AuBi [P4/nmm, #129], cell parameters taken from InBi by PBE+D3(BJ) => density of states within about 0.4 eV of the Fermi level 0.724 states/eV per atom, highest zone-centre vibration of the computed cell 84.97 cm⁻¹
CrVTe4 [Imma], at 2 GPa by DFT (PBE) => density of states within about 0.4 eV of the Fermi level 0.691 states/eV per atom, spin polarisation near the Fermi level 54.98 %, largest spin moment on one atom 2.735 μB
LiZr4N4Cl4 [R-3m, #166] by DFT-LDA (remark: doubtful) => density of states within about 0.4 eV of the Fermi level 0.157 states/eV per atom
B2 MnZn by MS2 => density of states within about 0.4 eV of the Fermi level 0.445 states/eV per atom, largest spin moment on one atom 3.676 μB [observed: Mn0.50Zn0.50 (alloy, β1, CsCl type, Pm-3m): ordered moment = 3.4 μB (for Mn, canted, total Mn moment, neutron diffraction)]
Ga5AlN5P [P3m1, #156], (0001)-plane biaxial strain: +4.5%, cell clamped out of plane by PBE+D3 => density of states within about 0.4 eV of the Fermi level 0.043 states/eV per atom, energy relative to the unstrained cell 52.98 meV/atom, mean in-plane stress, positive in tension 13.23 GPa
Ti4Hf4CN7 [Amm2, #38] by DFT (PBE) => density of states within about 0.4 eV of the Fermi level 0.333 states/eV per atom
Ir3O4 [Fd-3m] by r2SCAN meta-GGA => density of states within about 0.4 eV of the Fermi level 0.685 states/eV per atom, largest spin moment on one atom 0.001 μB
Hf3CN2 [P2_1/m, #11], (001) biaxial strain, ε = +1% by r2SCAN meta-GGA => density of states within about 0.4 eV of the Fermi level 0.243 states/eV per atom, energy relative to the unstrained cell 3.862 meV/atom, mean in-plane stress, positive in tension 5.448 GPa
IrPtCo2Cu2 [P3m1, #156], +1.5% [0001] uniaxial strain by DFT-LDA => density of states within about 0.4 eV of the Fermi level 1.046 states/eV per atom, spin polarisation near the Fermi level -42.66 %, largest spin moment on one atom 1.696 μB
InNaO [P4/mmm] by MS2 => density of states within about 0.4 eV of the Fermi level 0.218 states/eV per atom
Ge2SiC [Pmm2, #25], under an applied pressure of 5 GPa by PW91 => density of states within about 0.4 eV of the Fermi level 0.134 states/eV per atom
Nb3Te4 [P6_3/m, #176], -3% axial strain along [1-100] at fixed cross-section by r2SCAN meta-GGA => density of states within about 0.4 eV of the Fermi level 0.379 states/eV per atom, energy relative to the unstrained cell 7.653 meV/atom, uniaxial stress, positive in tension -3.017 GPa
TiV2NbO8 [Cmmm, #65], -0.5% [100] uniaxial strain by DFT (PBEsol) => density of states within about 0.4 eV of the Fermi level 0.451 states/eV per atom, spin polarisation near the Fermi level 91.07 %, largest spin moment on one atom 1.318 μB
Ti2Pt2GeSi [Pmn21], +1% uniaxial strain along [010] by DFT (PBEsol) (remark: doubtful: the average over energy may be far from the value at the Fermi level itself, and can even change the other way) => density of states within about 0.4 eV of the Fermi level 0.439 states/eV per atom
ZrVSe4 [Pc], +1.6% biaxial strain in the (001) plane by DFT (PBEsol) => density of states within about 0.4 eV of the Fermi level 0.388 states/eV per atom, spin polarisation near the Fermi level 72.71 %, largest spin moment on one atom 1.264 μB, energy relative to the unstrained cell 3.746 meV/atom, mean in-plane stress, positive in tension 1.744 GPa
Hf3Nb3C2N4 [C2/m, #12], C2/m atomic arrangement with 33% mixed pairs by revTPSS => density of states within about 0.4 eV of the Fermi level 0.347 states/eV per atom
WPtSe4 [Pmn2_1, #31], cell parameters taken from WSnSe4 by PBEsol+SOC => density of states within about 0.4 eV of the Fermi level 0.565 states/eV per atom
ZrMo3Se3Te5 [Pm, #6], (001)-plane biaxial strain: +2.25%, cell clamped out of plane by r2SCAN meta-GGA => density of states within about 0.4 eV of the Fermi level 0.466 states/eV per atom
NdNiPdAl3 [P6_3/mmc, #194], (0001)-plane biaxial strain: -1.5%, cell clamped out of plane by DFT (PBEsol) (remark: doubtful) => density of states within about 0.4 eV of the Fermi level 1.681 states/eV per atom, spin polarisation near the Fermi level 65.99 %, energy relative to the unstrained cell 28.14 meV/atom
Fe4S3F5 [Cmcm, #63] by r2SCAN meta-GGA (remark: not the ground state) => density of states within about 0.4 eV of the Fermi level 0.354 states/eV per atom, spin polarisation near the Fermi level -72.37 %, largest spin moment on one atom 3.606 μB
MoReSn2S8 [Pmm2] by DFT (PBE) => density of states within about 0.4 eV of the Fermi level 0.327 states/eV per atom
NbTi3Si8 [Pmm2] by DFT (PBE) (remark: doubtful: the average over energy may be far from the value at the Fermi level itself, and can even change the other way) => density of states within about 0.4 eV of the Fermi level 0.329 states/eV per atom
CuZnO2 [P3m1, #156] by r2SCAN meta-GGA => density of states within about 0.4 eV of the Fermi level 0.422 states/eV per atom, spin polarisation near the Fermi level -74.52 %, largest spin moment on one atom 0.647 μB
Sr3LaSi8 [R32, #155] by DFT (PBEsol) => density of states within about 0.4 eV of the Fermi level 0.369 states/eV per atom